When Ca substituting for Mg in rock-salt MgSe (space group Fm-3m) (1 in 27) is calculated with hybrid DFT (HSE06), the substitution energy is -1.36 eV.
We ran DFT (LDA) on O(B) (site 1 of 3) in tetragonal B4 Y1 (space group P4/mbm) (1 out of 32) (remark: doubtful: it includes the strain energy of another functional's geometry) and found that its substitution energy is 0.80 eV.
When Co(Cu) (next to 4 Cu, 2 Ge and 6 Zn) in monoclinic Cu6 Ge1 Zn5 (space group P2/m) (1 out of 12) is calculated with hybrid DFT (HSE06) (remark: doubtful: the cells may differ in a second way, such as a distortion that only some of them made, so their differences needn't come from the stated change), the substitution energy is 0.65 eV.
When H(O) in tetragonal Ag1 B1 O2 (space group I4̄2d) (1 out of 16) is calculated with hybrid DFT (HSE06) (remark: doubtful: it includes the strain energy of another functional's geometry), the substitution energy is 3.89 eV.
We ran MACE-MPA-0 (machine-learned potential) on Hf(Sr) in rhombohedral Ga1 Pd1 Sr1 Zn1 (space group R3m) (1 out of 8) and found that its substitution energy is 1.75 eV.
We ran hybrid DFT (HSE06) on Lu(Sc) in cubic Ag1 Sc1 Zn2 (space group Fm3̄m) (1 out of 8) (remark: doubtful: it includes the strain energy of another functional's geometry) and found that its substitution energy is 0.17 eV.
We ran hybrid DFT (HSE06) on As(P) in hexagonal C2 In1 Nb4 P1 (space group P6̄m2) (1 out of 4) and found that its substitution energy is 0.73 eV.
When Al substituting for Ge (site 1 of 2) in Ge3Si5 (space group I-42m) (1 in 24) is calculated with optB88-vdW (remark: doubtful: it includes the strain energy of another functional's geometry), the substitution energy is 0.31 eV.
We ran SCAN+rVV10 on a vanadium atom occupying a Ti lattice site (site 2 of 2) in orthorhombic Hf1 O8 Si1 Ti2 (space group Cmm2) (1 out of 4) (remark: doubtful: it includes the strain energy of another functional's geometry) and found that its substitution energy is 2.23 eV.
We ran vdW-DF on F(O) in cubic O1 Y4 (space group Pm3̄m) (1 out of 8) (remark: doubtful: it includes the strain energy of another functional's geometry) and found that its substitution energy is 0.57 eV.
We ran optB86b-vdW on Sn(In) (site 1 of 2) in rhombohedral In1 O3 Sc1 (space group R3) (1 out of 8) (remark: doubtful: it includes the strain energy of another functional's geometry) and found that its substitution energy is 1.09 eV.
We ran hybrid DFT (HSE06) on Au(Ir) (site 3 of 3) in monoclinic Ir3 Ru1 (space group C2/m) (1 out of 24) and found that its substitution energy is 1.55 eV.
We ran r²SCAN+D3(BJ) on Br(S) in rhombohedral beta-CuCNS (1 out of 8) and found that its substitution energy is 3.44 eV.
We ran PET-OMAD-S (machine-learned potential) on Bi substituting for Ir in Ca5Ir3O12 (space group P-62m) (1 in 6) and found that its substitution energy is -0.47 eV.
We ran OFR2 on Zr(Sc) in cubic F6 Fr2 Rb1 Sc1 (space group Fm3̄m) (1 out of 4) (remark: doubtful: it includes the strain energy of another functional's geometry) and found that its substitution energy is 3.05 eV.
We ran PET-MAD-S 1.6 (machine-learned potential) on Al(Si) (site 5 of 5) in trigonal Ge2 Si5 Sn5 (space group P3m1) (1 out of 15) and found that its substitution energy is -0.30 eV.
When Se(Te) (site 3 of 3) in monoclinic Sb3 Te4 Y8 (space group C2/m) (1 out of 8) is calculated with PET-MAD-S 1.6 (machine-learned potential), the substitution energy is -0.95 eV.
We ran MACE-MPA-0 (machine-learned potential) on Se(P) in cubic Al1 Cr6 P1 (space group Pm3̄) (1 out of 4) and found that its substitution energy is 2.58 eV.
When Lu substituting for La in La2Zr2O7 (space group Fd-3m) (1 in 8) is calculated with MACE-MPA-0 (machine-learned potential), the substitution energy is 0.22 eV.
When Se(N) (4-fold site) in monoclinic Hf2 N2 O1 (space group P2₁/m) (1 out of 16) is calculated with DFT (PBEsol) (remark: doubtful: two programs disagree under PBEsol), the substitution energy is 2.17 eV.
We ran DFT (r2SCAN) on Ni(Pt) (7-fold site) in triclinic Nb4 Pt5 Sn5 (space group P1) (1 out of 10) and found that its substitution energy is 0.97 eV.
When Bi(Ca) in rhombohedral Ca1 Mg1 O8 Sc4 (space group R3m) (1 out of 4) is calculated with optB88-vdW (remark: doubtful: it includes the strain energy of another functional's geometry), the substitution energy is 7.19 eV.
When Pb substituting for Sb in CdSb2 (space group P-3m1) (1 in 18) is calculated with PET-MAD-S 1.6 (machine-learned potential), the substitution energy is -0.07 eV.
When Ga substituting for Ge in SnGeSi6 (space group P3m1) (1 in 4) is calculated with r²SCAN+SOC (remark: doubtful: it includes the strain energy of another functional's geometry), the substitution energy is 0.22 eV.
When O(N) in orthorhombic B1 N2 Zr4 (space group Cmcm) (1 out of 12) is calculated with DFT (LDA) (remark: doubtful: it includes the strain energy of another functional's geometry), the substitution energy is -1.51 eV.
We ran DFT (PBEsol) on Ga(Au) (4-fold site) in rhombohedral Au3 Ni3 Te8 (space group R3̄m) (1 out of 6) and found that its substitution energy is -0.11 eV.
We ran PET-OMat-S (machine-learned potential) on Ga substituting for Sb in famatinite Cu3SbS4 (space group I-42m) (1 in 4) and found that its substitution energy is -1.43 eV.
When Ga(Zn) (next to 4 Se) in trigonal Hg4 Se3 Te3 Zn2 (space group P3m1) (1 out of 6) is calculated with DFT (PBEsol), the substitution energy is 0.65 eV.
When Ti(Sc) in CrB-type ScSi (1 out of 14) is calculated with DFT (r2SCAN), the substitution energy is 0.47 eV.
When S(Te) (next to 3 Pb and 3 Sn) in triclinic Mg1 Pb3 Sn2 Te6 (space group P1̄) (1 out of 18) is calculated with hybrid DFT (HSE06), the substitution energy is -0.03 eV.
When W(Zr) in tetragonal Ag1 Zn2 Zr1 (space group P4/mmm) (1 out of 8) is calculated with r²SCAN+SOC (remark: doubtful: it includes the strain energy of another functional's geometry), the substitution energy is 1.51 eV.
When Sn(Ga) (4-fold site) in orthorhombic Ga2 Rh2 Y1 (space group Cmme) (1 out of 12) is calculated with PET-OMAD-S (machine-learned potential), the substitution energy is 0.26 eV.